With r²SCAN + T-matrix and Boltzmann transport, we obtain for a P dopant on a C site (P_C) in 4H-SiC (4H polytype, quasicubic carbon site, +1 charge state, defect density 1 × 10²⁰ cm⁻³, without phonon-electron scattering) (remark: this method missed its lab check on dopants that give free carriers) a mean phonon-defect scattering rate from the mass change alone (2 THz) of 0.033 ns⁻¹, a mean phonon-defect scattering rate from the mass change alone (3 THz) of 0.18 ns⁻¹, a mean phonon-defect scattering rate from the mass change alone (4 THz) of 0.65 ns⁻¹, a mean phonon-defect scattering rate from the mass change alone (6 THz) of 5.0 ns⁻¹, a mean phonon-defect scattering rate from the mass change alone (8 THz) of 26 ns⁻¹ and a mean phonon-defect scattering rate from the mass change alone (12 THz) of 17 ns⁻¹.